Calculated properties

Formula; Symmetry; System; Functional; Result; measured
trigonal CaCd2Sb2; P-3m1; -; DFT (PBEsol); lowest optical phonon frequency at Γ (imaginary shown as negative) 45.66 cm⁻¹; -
tetragonal Pd5Cd; P4/mmm; -; PET-OMat-S (machine-learned potential); lowest optical phonon frequency at Γ (imaginary shown as negative) 69.67 cm⁻¹; -
orthorhombic V2MoO8; Cmm2; under uniaxial strain of -2% in the [001] direction; DFT (PBEsol); lowest optical phonon frequency at Γ (imaginary shown as negative) -131.9 cm⁻¹; -
β-Ga2O3; C2/m; at 10 GPa; DFT (PBEsol); "lowest optical phonon frequency at Γ (imaginary shown as negative) 103.1 cm⁻¹; average lattice thermal conductivity at 300 K 20.44 W/(m K); mean κ_lat of the monoisotopic crystal at T = 300 K 20.69 W/(m K)"; Ga2O3 (β, C2/m) at ambient pressure: thermal conductivity = 21 W/(m K)